Computed values

compound	space group	system	functional	defect formation energy [eV]
Mg6CuGaO8	P4/mmm	neutral Cu-on-Mg antisite (site 1 of 3), 32-atom cell, from the pure elements	GGA-PBEsol	4.17